We ran r2SCAN on the Ti(Hf)–Sr(Hf) center in ordered Hf0.5Zr0.5O2 [Pc] (an ordered alloy, in its lowest form at each charge) (remark: the pair may not be bound; not checked against measurements) and found that its relaxation volume (charge -4, Fermi level at the valence band top) is 19.9 Å³ and its relaxation volume (charge -4, Fermi level at the conduction band bottom) is 11.6 Å³.
We ran HSE06-D3(BJ)//r2SCAN+rVV10 on the reaction Sn* + 4 F* + 4 SiI4(g) → Sn vacancy + SnI4(g) + 4 SiFI3(g) at a top Sn atom (originally bonded to 5 O and 1 F) on fluorinated rutile SnO2(110) (9.3 F/nm²) (1.29 nm² cell) (remark: r2SCAN+rVV10 missed its lab check on which materials etch; sensitive to the slab's thickness) and found that its overall reaction energy per atom removed is 1.11 eV.
When atomic N adsorbed on GaN(0001), with H on three in four of the top Ga atoms (coverage 0.95 per nm²) is calculated with rev-vdW-DF2//r2SCAN+rVV10 (remark: not checked against measurements; the slab has an unscreened polarization field; at best metastable, as a reacted form is lower in r2SCAN+rVV10; a bond of the surface opens), the adsorption energy (negative if bound) is -1.70 eV and the adsorption energy (against half a free N2 molecule) is 3.46 eV.
When the Ti(Ga)–Li(Ga) center in β-Ga2O3 [C2/m] (charge -1, on the Ga site with 6 O at 1.94 to 2.07 Å, atom: Li with 6 O at 1.96 to 2.33 Å, part of the defect) is calculated with r2SCAN ΔSCF (remark: such values missed their lab check, which had only other elements), the core-level Li 1s binding-energy shift (relative to Li on Ga's site at charge -2) is 0.64 eV, the initial-state part of the Li 1s shift (relative to Li on Ga's site at charge -2) is 0.64 eV and the final-state (screening) part of the Li 1s shift (relative to Li on Ga's site at charge -2) is 0.00 eV.
We ran r2SCAN+rVV10 on 3-atom Sb cluster on clean Ge(100), p(2×2) asymmetric-dimer reconstruction (lowest flat-lying form) and found that its shortest Sb-Sb distance within the cluster is 2.83 Å, its shortest distance to a surface Ge atom is 2.66 Å, its net Bader charge on the cluster is 0.11 e, its net Hirshfeld spin moment on the cluster is 0.0 μB and its adhesion energy against the free cluster frozen in this shape (positive if bound) is 4.12 eV.
When the V(Ga)–Hf(In) center in InGaZnO4 [P2/m] (with its cations ordered, on the In site with 6 O neighbours at a mean 2.19 Å, net spin 0 μB at charge +2 and 1 μB at charge +1, in a metastable form at charge +2 and +1) is calculated with r2SCAN + one-dimensional multiphonon theory with HSE06 coupling (remark: the same atoms are lower as another defect; the spin is unsure; may be a broken-symmetry spin state; other routes probably dominate; depends on where the coupling is taken; such values missed their lab check badly, and real capture can be far faster), the direct multiphonon capture cross-section at 300 K (electron capture at charge +2) is 7.1e-22 cm².
We ran LDA on TiO2 (anatase, 16 f.u.) with Ti partially replaced by 1 Mg and 1 W (lowest arrangement found, stress-free, space group Pmm2, the ideal anatase cell's axes a ≤ b) (remark: not checked against measurements) and found that its lattice constant a is 3.753 Å, its lattice constant b is 3.755 Å, its lattice constant c is 9.496 Å and its volume per formula unit is 33.45 Å³.
We ran RPBE on r2SCAN geometries on one impact of a neutral 25 eV Kr atom on p(2×2)-reconstructed Si(100) (initially bare, buckled dimers) after an uptake of 10.2 Cl atoms nm⁻² (incident along the normal, aimed at a point 0.1 Å from the highest Si atom, on a line that passes 1.85 Å from Cl 1.0 Å above the top and 0.10 Å from Si at the top, slab at 0 K, at the moment of the greatest force on the projectile) (remark: not checked against measurements; one trajectory, not a mean) and found that its potential energy (relative to the slab at rest and the projectile far away) is 12.43 eV.
We ran ωB97M-V//r2SCAN+rVV10 on the reaction Hf(OiPr)2* + 2 Cl* → Hf vacancy + HfCl2(OiPr)2(g) at a top Hf atom (originally bonded to 4 O and 3 Cl) on Cl-terminated m-HfO2(-111) (9.2 Cl nm⁻²) (1.31 nm² cell) (remark: not checked against measurements; includes the strain of a crowded layer; may include a rearrangement of the surface) and found that its desorption energy of the etch product is 2.31 eV.
When isolated Re atom on substrate-free 1T-PtSe2 single layer with a cross-layer Se vacancy pair on nearest-neighbour top and bottom sites is calculated with RPBE on r2SCAN+rVV10 geometries (remark: the same calculation in r2SCAN+rVV10 missed its lab check; a lower state that displaces an atom of the sheet isn't counted), the binding energy (at its deepest site, against the free atom, positive if bound) is 4.15 eV.
When a Ga atom (bonded to 4 O; to 5 O without the defect; 3.54 Å from the defect) at interstitial H (charge +1; as a hydroxyl; nearest metals Ga at 2.4 Å, In at 2.6 Å, In at 2.7 Å, In at 2.8 Å and In at 3.1 Å) in amorphous In-Ga oxide (In:Ga = 3:1) is calculated with LAK on r2SCAN geometries (remark: such values missed their lab check; a learned potential made the glass; the sign means little, as η is near 1), the quadrupole coupling C_Q of ⁷¹Ga is 9.2 MHz.
We ran ωB97M-V/C-PCM//B3LYP-D4 on the conversion of NH2OH and SiH3(GeH3) to GeH3(ONH2) and SiH4 in an aqueous medium (undissociated molecules at 1 mol/L in pure water, no explicit solvent) (remark: checked against only a few measurements) and found that its Gibbs energy of reaction at 25 °C is -1.5 kJ/mol.